Calculated properties

unsupported 6-cation-layer HfO2 (100) slab cleaved from the antipolar Pbca phase, indexed on a 10.0 × 5.2 × 5.0 Å cell, with 1 × (O added as a peroxide) on each face per 26 Å² cell; one-shot HSE06 on r²SCAN+rVV10 orbitals and geometries (remark: not checked against measurements; the bare film is only metastable); reaction energy per O added to the bare film as a peroxide from O2 (negative if favourable): 0.245 eV; ionisation energy change ΔIE from the bare film (bulk band-edge reference, two-face average): -0.04 eV
unsupported 6-cation-layer ZrO2 (100) slab cleaved from the antipolar Pbca phase, indexed on a 10.1 × 5.3 × 5.1 Å cell, with 1 × (O replaced by NH) on each face per 27 Å² cell; LDA on r²SCAN+rVV10 geometries (remark: not checked against measurements; the bare film is only metastable); E(products) − E(reactants) per O replaced by NH when the bare slab reacts with NH3 and liberates H2O: 1.468 eV